{"formula": "tetragonal NbZn2Al", "sg": "No. 123", "xc": "DFT (PBEsol)", "elastic constant C13 [GPa]": 86.92, "elastic constant C33 [GPa]": 236.5, "elastic constant C44 [GPa]": 103.9, "Poisson's ratio (Hill average)": 0.230, "longitudinal speed of sound in a polycrystal [km/s]": 6.085, "transverse speed of sound in a polycrystal [km/s]": 3.602}
{"formula": "orthorhombic KAu2AsO4", "sg": "No. 23", "xc": "DFT (PBEsol)", "density [g/cm³]": 6.973, "mean distance to the nearest neighbour [Å]": 1.978, "lattice constant a [Å]": 5.551, "lattice constant b [Å]": 6.673, "lattice constant c [Å]": 7.355, "mean distance from the Au site to its 4 nearest neighbours [Å]": 2.424}
{"formula": "orthorhombic NbV2Pb6", "sg": "No. 21", "xc": "SOGGA", "remark": "doubtful: it includes the strain energy of another functional's geometry", "energy of formation [eV per atom]": 0.46}
{"formula": "orthorhombic Li8SnPbO8", "sg": "No. 38", "case": "using the Li8SnGeO8 cell parameters", "xc": "evGW0@PBEsol", "computed band gap [eV]": 4.27}
{"formula": "Au3AgIn3Sb2", "sg": "I-4m2", "case": "-3% biaxial strain in the (110) plane", "xc": "optB88-vdW", "density of states within about 0.2 eV of the Fermi level [states/eV per atom]": 0.300}
{"formula": "tetragonal Zn8Sn", "sg": "No. 139", "xc": "MS1", "energy of formation [eV per atom]": 0.08}
{"formula": "FeIr2Al4", "sg": "P4/mmm", "xc": "DFT (PBEsol)", "energy of formation [eV per atom]": -0.65}
{"formula": "tetragonal Li2MnSiSe4", "sg": "No. 121", "case": "+1.5% (001) biaxial strain", "xc": "DFT (r2SCAN)", "mean electron mass [electron masses]": 1.50}
{"formula": "trigonal PdCo2PtIn2", "sg": "No. 156", "xc": "PET-OMat-S (machine-learned potential)", "lowest optical phonon at the zone centre (negative if imaginary) [cm⁻¹]": 69.44}
{"formula": "triclinic C16H22O8", "sg": "No. 2", "case": "P = 3 GPa", "xc": "DD-r2SCANH", "computed smallest direct gap [eV]": 5.299}
{"formula": "monoclinic MgCu2Zn6", "sg": "No. 12", "case": "using the MgAu2Zn6 cell parameters", "xc": "hybrid DFT (HSE06)", "density of states within about 0.2 eV of the Fermi level [states/eV per atom]": 0.263}
{"formula": "Pt5Pd2Zn", "sg": "I4/mmm", "case": "+2.4% biaxial strain in the (100) plane", "xc": "DFT (r2SCAN)", "lattice constant c [Å]": 16.11, "density [g/cm³]": 17.16, "mean distance to the nearest neighbour [Å]": 2.729, "shortest distance from Pt to its first shell of neighbours [Å]": 2.714, "longest distance from Pt to its first shell of neighbours [Å]": 2.902, "strain normal to the (100) plane [%]": -3.311}